When Sc substituting for W in scheelite SrWO4 [I41/a] (1 in 10) is calculated with HSEsol, the calculated widest gap near the Fermi level is 2.733 eV, the calculated gap between filled and empty levels is 2.466 eV, the net spin moment of the cell is 3 μB and the largest spin moment on one atom is 0.862 μB. When a (001) film of Y3Cu2Zn4 (about 8 Å thick (on the ordered crystal's own axes)) is calculated with HSE12s, the density of states within about 0.2 eV of the Fermi level is 0.824 states/eV per atom. We ran r²SCAN on Ca substituting for Sc (next to 5 Cl and 1 Co) in Sc7CoCl12 [R-3] (1 in 14) and found that its net spin moment of the cell is 1 μB and its largest spin moment on one atom is 0.209 μB. We ran r²SCAN0 on Zn8SeTe7 [P3m1] and found that its calculated widest gap near the Fermi level is 2.606 eV and its calculated gap between filled and empty levels is 2.606 eV. When a neutral vacancy on the aluminum sublattice (next to 4 P) in Ga₃Al₃P₄As₂ [Cm, monoclinic] (36-atom cell, from the pure elements) is calculated with SevenNet-0 (machine-learned potential), the formation energy is 3.37 eV. We ran r²SCAN on a (010)-oriented surface of PbSnSSe [Cm, monoclinic] (4.2 Å film) and found that its surface energy is 0.24 J/m2. When a substitutional niobium impurity at the tungsten site in Ta₂W [C2/m, monoclinic] (1 in 12) is calculated with PBEsol, the density of states within about 0.4 eV of the Fermi level is 0.947 states/eV per atom. We ran r²SCAN on a substitutional chlorine impurity at the selenium site (next to 1 Mg and 3 Sc) in MgYSc₄Se₈ [R3m, rhombohedral] (1 in 16) and found that its density of states within about 0.4 eV of the Fermi level is 0.559 states/eV per atom. When a neutral ruthenium-on-iron antisite defect (next to 4 Fe and 4 Ru) in RuFe₂Ga [F-43m, cubic] (32-atom cell) is calculated with PBEsol, the density of states within about 0.4 eV of the Fermi level is 1.060 states/eV per atom, the spin polarisation near the Fermi level is 5.16 %, the net spin moment of the cell is 36.32 μB and the largest spin moment on one atom is 2.595 μB. We ran PBEsol on HgPb4Se4Te [I4mm] and found that its volume is 28.4 Å³/atom. We ran HSE06 on ordered In₀.₈₇₅Al₀.₁₂₅Sb [P1, triclinic] and found that its calculated widest gap near the Fermi level is 0.506 eV and its calculated gap between filled and empty levels is 0.506 eV. We ran r²SCAN on Sn₂Pb₃STe₄ [Imm2, orthorhombic] and found that its volume is 32.6 Å³/atom.